Task: estimate the DFT (r2SCAN) result for AgHf2Ti (P4/mmm).
Answer: calculated Eg 0.00 eV